First-principles data

amorphous In-Ga-Zn-O (In:Ga:Zn = 1:2:1), O atom (neighbours Zn at 1.90 Å (which has 4 O), In at 2.15 Å (5 O), In at 2.16 Å (6 O); 5.32 Å from the defect) at an O vacancy holding one H (charge 0; as H on metal; the missing O was bonded to 1 In and 2 Ga; nearest metals Ga at 1.9 Å, Ga at 1.9 Å, Zn at 3.0 Å, Ga at 3.1 Å and Ga at 3.2 Å) by LAK on r2SCAN geometries (remark: a learned potential made the glass; this form is never the stable one in HSE06) => l = 0 component of the spin population in the atom's PAW augmentation sphere 0.008 electrons, p-electron spin moment of the atom within its PAW sphere 0.052 electrons
amorphous InGaZnO4 of low density (5.53 g/cm³), In atom (neighbours O at 2.12, 2.16, 2.18, 2.22 and 2.33 Å; nearest metal Ga at 2.97 Å; 5.89 Å from the defect) at an O vacancy (charge +1; the missing O was bonded to 1 Ga and 2 Zn; nearest metals Ga at 1.8 Å, Zn at 1.9 Å, Zn at 2.2 Å, Zn at 3.2 Å and Zn at 3.5 Å) by r2SCAN (remark: a learned potential made the glass; this form is never the stable one in HSE06) => l = 0 component of the spin population in the atom's PAW augmentation sphere 0.021 electrons, p-electron spin moment of the atom within its PAW sphere 0.021 electrons, d contribution to the atomic spin moment inside the PAW sphere 0.013 electrons